Computed values

[r2SCAN meta-GGA] a (10-13) grain boundary in Ru with S for its roomy atom and S for its tight atom, in a 2-fold cell: average segregation energy per defect = -0.63 eV, excess volume Vex = 0.799 Å, area-specific resistance = 0.6836 fΩ m²
[PET-MAD (a learned potential)] Σ19(116) grain boundary in Cu with C in hole 1 and C in hole 2 and its roomy atom taken out: average segregation energy per defect = -0.276 eV, boundary energy γ = 0.931 J/m², excess volume Vex = 0.580 Å
[PET-MAD (a learned potential)] Σ5(310) grain boundary in Cu with S at interstitial site 1 (3-fold supercell): average segregation energy per defect = -0.47 eV, excess volume Vex = 0.473 Å
[LDA (VASP, on a learned potential's structure)] a Σ7(123) grain boundary in W with F in hole 1: average segregation energy per defect = -3.03 eV
[PET-MAD (a learned potential)] (10-11) ruthenium grain boundary with boron atoms occupying interstices 1 and 2: average segregation energy per defect = -0.927 eV, excess volume Vex = 0.875 Å
[PET-MAD (a learned potential)] Ir Σ17(223) GB with C and H interstitials at sites 1 and 2, respectively: average segregation energy per defect = -0.661 eV, boundary energy γ = 0.492 J/m², excess volume Vex = 0.553 Å
[r2SCAN meta-GGA] a (20-21) grain boundary in Ru with C in hole 2: average segregation energy per defect = -1.16 eV, excess volume Vex = 0.278 Å
[PET-MAD (a learned potential)] Σ3(112) grain boundary in Mo with S in hole 1 and C in hole 2 and C in hole 3, in a 3-fold cell: average segregation energy per defect = -0.476 eV, boundary energy γ = -0.0406 J/m², excess volume Vex = 0.634 Å
[r2SCAN meta-GGA] Σ11(113) Mo grain boundary with C segregated to interstitial site 1: average segregation energy per defect = -2.84 eV, boundary energy γ = 0.662 J/m², excess volume Vex = 0.352 Å, area-specific resistance = 0.8811 fΩ m²
[PET-MAD (a learned potential)] a Σ11(332) grain boundary in Mo with S in hole 3 and S for its tight atom: average segregation energy per defect = -2.34 eV, excess volume Vex = 1.12 Å
[PET-MAD (a learned potential)] 2-fold supercell of the Σ5(210) copper grain boundary with oxygen and carbon co-segregated to interstitial sites 1 and 2 respectively: average segregation energy per defect = -0.806 eV, boundary energy γ = 0.0676 J/m², excess volume Vex = 0.643 Å
[r2SCAN meta-GGA] (11-21) GB in Ru with O inserted in interstice 1: average segregation energy per defect = -0.906 eV, boundary energy γ = 0.328 J/m², excess volume Vex = 0.442 Å, area-specific resistance = 0.7638 fΩ m²
[PET-OMATPES (a learned potential)] Σ5(210) CSL boundary in Co decorated with Si at interstice no. 1: average segregation energy per defect = -1.01 eV, boundary energy γ = 0.323 J/m², excess volume Vex = 0.836 Å
[PET-MAD (a learned potential)] 2-fold supercell of the copper Σ3(111) grain boundary containing an open-site vacancy: average segregation energy per defect = -0.141 eV, boundary energy γ = 1.54 J/m², excess volume Vex = 0.657 Å
[r2SCAN meta-GGA] P-doped Ir Σ5(210) GB (tight-site substitution): average segregation energy per defect = -1.90 eV, boundary energy γ = -0.215 J/m², excess volume Vex = 1.07 Å, area-specific resistance = 1.002 fΩ m²
[r2SCAN (our DFT code, on a learned potential's structure, coarse mesh)] Σ27(115) grain boundary in Rh with Cl in hole 1 and O in hole 3 and Si for its tight atom: average segregation energy per defect = -1.39 eV, boundary energy γ = -2.11 J/m²